First-principles data

FeNi4Zn2Sn [P4/mmm]; PBEsol+SOC (remark: not the ground state); magnetic moment per atom: 0.43 μB/atom